Task: estimate the GGA-PBEsol result for europium iridium silicide (EuIr2Si2) [I4/mmm].
Answer: Eu spin magnetic moment ms 6.57 μB

Q: What does r2SCAN0 give for rock-salt EuTe [Fm-3m]?
A: The Eu spin magnetic moment ms is 6.98 μB.
In experiments on it, the ordered moment is 6.94 μB (NaCl type, for Eu, extrapolated to 0 K).

Task: estimate the rev-vdW-DF2 result for K2EuGeSe5 [P21/c].
Answer: Eu spin magnetic moment ms 6.72 μB

Task: estimate the PBE+U result for europium iron oxide (Eu3Fe5O12) [Ia-3d].
Answer: Eu spin magnetic moment ms 6.02 μB and Fe spin magnetic moment ms 3.84 μB

Task: estimate the RPBE result for europium palladium silicide (EuPd2Si2) [I4/mmm].
Answer: Eu spin magnetic moment ms 6.66 μB

Q: What does revPBE give for double perovskite Ba2EuSbO6?
A: The Eu spin magnetic moment ms is 5.97 μB.

Q: What does HSE06 hybrid DFT give for skutterudite EuOs4Sb12?
A: The Eu spin magnetic moment ms is 6.97 μB and the Os spin magnetic moment ms is 0.00 μB.

Q: What does LAK give for EuPO4 [P2_1/c]?
A: The Eu spin magnetic moment ms is 6.07 μB.